Calculated properties

Task: estimate the DFT (PBEsol) result for Pt$_{\mathrm{Ni}}$ in tetragonal Ni$_2$GaO$_4$ (#141) (substitution level 1/8).
Answer: substitution energy 1.2 eV

Q: What does DFT (PBEsol) give for CoNi5Cu4 (P4/mmm)?
A: The density of states within about 0.2 eV of the Fermi level is 1.098 states/eV per atom, the spin polarisation near the Fermi level is -27.64 %, the shear modulus (Hill average) is 83.39 GPa, the Young's modulus (Hill average) is 220.4 GPa, the elastic constant C11 is 345.2 GPa and the elastic constant C12 is 98.44 GPa.

Q: What does hybrid DFT (HSE06) give for a film, in (110) orientation, of GdCu$_2$In (about 9 Å thick, with hafnium in place of the outermost gadolinium)?
A: The work function is 4.4 eV.

Q: What does DFT (PBEsol) give for Ga$_{\mathrm{Al}}$ in cubic NbMnIrAl (#216) (doped with 25% gallium) (remark: doubtful: the average over energy may be far from the value at the Fermi level itself, and can even change the other way)?
A: The density of states within about 0.4 eV of the Fermi level is 0.302 states/eV per atom.

Q: What does hybrid DFT (HSE06) give for Se$_{\mathrm{S}}$ (4-fold site) in monoclinic LaScNiS$_3$ (#11) (substitution level 1/12)?
A: The substitution energy is 0.3 eV.

Q: What does MS-B86bl give for Bi$_{\mathrm{Fe}}$ in L12 Fe$_3$Ge (doped with 8.33% bismuth)?
A: The density of states within about 0.4 eV of the Fermi level is 0.628 states/eV per atom, the spin polarisation near the Fermi level is -23.60 %, the net spin moment of the cell is 27.85 μB and the largest spin moment on one atom is 2.651 μB.

Q: What does hybrid DFT (HSE06) give for the (100) surface of BaRuRhP2 (I-4m2) (4.0 Å film)?
A: The work function is 4.3 eV.

Q: What does hybrid DFT (HSE06) give for the (010) surface of HgZn2Se3 (Cc) (6.2 Å film)?
A: The calculated smallest direct gap is 2.278 eV.

Task: estimate the M05 result for Sb$_{\mathrm{Nb}}$ in monoclinic AlNbO$_4$ (substitution level 1/6).
Answer: calculated widest gap near the Fermi level 6.037 eV and calculated gap between filled and empty levels 6.037 eV

Task: estimate the vdW-DF3-opt1 result for monoclinic Ga$_6$PAs$_5$ (#5).
Answer: calculated widest gap near the Fermi level 0.459 eV and calculated gap between filled and empty levels 0.459 eV

Task: estimate the optB86b-vdW result for a film, in (10-10) orientation, of CoAuSn$_4$ (slab thickness ca. 8 Å, Miller indices {211} in the underlying cubic lattice, Sb substitution at the outermost Sn positions) (remark: doubtful: a label or description may not fit the structure that was computed).
Answer: work function 4.5 eV

Task: estimate the DFT (LDA) result for orthorhombic Ti$_3$Ir$_2$NiGa$_2$Si (#38).
Answer: energy of mixing from Ti3Ir2NiGa3 and Ti3Ir2NiSi3 in the P-62m structure -23.16 meV/atom